Crystal  Symmetry  Case  Method  Remark  Result
Ca$_{3}$F$_{2}$Br$_{4}$  I4/mmm, tetragonal  -  PBE  -  electron effective mass 0.60 m0
Li2PbMgP2O8  P-3  +1.6% uniaxial strain along [11-20], other dimensions held  HSE06@PBE  -  calculated band gap 6.3 eV
AgInSeS  I2$_{1}$2$_{1}$2$_{1}$, orthorhombic  -  LAK  -  atomic volume 28 Å³/atom
Al$_{2}$TaNbO$_{8}$  Cm, monoclinic  (001) biaxial strain, ε = -3%  PBE  doubtful  directional harmonic mean hole mass ⟨1/m$_{h}$*⟩⁻¹ 3.008 m0
zirconium nitride chloride  -  two-dimensional structure, in-plane ε$_{xx}$ = ε$_{yy}$ = -2.4%  HSE06@PBE  -  calculated minimum vertical band gap 3.403 eV
Hf$_{3}$ZrS$_{4}$Se$_{4}$  P3m1, trigonal  (0001) biaxial strain, ε = +2.4%  PBE+D3(BJ)  -  lattice constant a 7.505 angstrom; c-axis length 5.853 angstrom; density 6.228 g/cm³; average nearest-neighbor distance 2.598 angstrom; shortest Hf nearest-neighbour distance 2.550 angstrom; longest Hf–X distance (X = first-shell neighbor) 2.690 angstrom
barium disilicate  C2/m, monoclinic  -  SevenNet-0+D3(BJ) (machine-learned potential)  without LO-TO splitting  top zone-centre optical mode 1006 cm⁻¹
Zn$_{2}$SeTe  P3m1, trigonal  (11-20) biaxial strain, ε = +0.75%  PBE  -  ε$_{⊥}$ (normal to the (11-20) plane) -0.541 %